Calculations on CaP5 (P21/m) with r2SCAN yield a formation enthalpy of -0.41 eV per atom.

With r2SCAN, we obtain for CsNb(PO4)2 (C2/m) a formation enthalpy of -2.62 eV per atom.

With r2SCAN+rVV10, we obtain for Ra4PtSe3 (P4/mmm) a formation enthalpy of -1.82 eV per atom.

Calculations on LiScSe2 (P4/mmm) with r2SCAN yield a formation enthalpy of -1.71 eV per atom.

Calculations on Ho2MgNi2 (P4/mbm) with r2SCAN yield a formation enthalpy of -0.36 eV per atom.

With r2SCAN, we obtain for LaPa3O9 (P3m1) a formation enthalpy of -3.89 eV per atom.

With r2SCAN, we obtain for LuYRh2 (P4/mmm) a formation enthalpy of -0.94 eV per atom.

Calculations on Cs4NaHf3H2F19 (P21/m) with r2SCAN yield a formation enthalpy of -3.48 eV per atom.

Calculations on ScPtSi (Pnma) with r2SCAN yield a formation enthalpy of -1.27 eV per atom.

Calculations on barium disulfide (I4/mcm) with r2SCAN+D3 yield a formation enthalpy of -1.68 eV per atom.

With r2SCAN, we obtain for Li3AgCr2O8 (P-3) (spin-unpolarized) a formation enthalpy of -1.86 eV per atom.

Calculations on NaAgH2S2 (P3m1) with r2SCAN yield a formation enthalpy of -0.42 eV per atom.

Calculations on BaAl2ThO6 (P4/mmm) with r2SCAN yield a formation enthalpy of -3.50 eV per atom.

With r2SCAN+rVV10, we obtain for sodium triborate (C2) a formation enthalpy of -2.51 eV per atom. When Na2B6O10 (phase not stated) is measured, the formation enthalpy is -1101.4 kcal/mol (298 K).

With r2SCAN+rVV10, we obtain for indium sulfide bromide (Pmmn) a formation enthalpy of -0.87 eV per atom.

With r2SCAN, we obtain for Sr2Zn5Si3 (P4mm) a formation enthalpy of -0.36 eV per atom.